DFT results

When a short-circuited Pt(111)/Hf0.5Zr0.5O2(111)/Pt(111) capacitor with the film in the ferroelectric Pca2_1 phase (6 cation planes thick, ordered alloy, fcc Pt strained to fit the film, abrupt single-domain model, polarization counted from cubic fluorite, polarized from bottom to top, with one O vacancy just under cation plane 6 from the bottom (by its place in the cubic fluorite), on a site that is fourfold in the bulk, one per 45 Å², neutral cell) is calculated with r2SCAN+rVV10 (remark: not checked against measurements; an electrode reconstructed), the defect-induced Bader electron gain of the bottom electrode's own atoms is 0.10 and the defect-to-top-electrode electron transfer (Bader, electrode atoms only) is 0.73.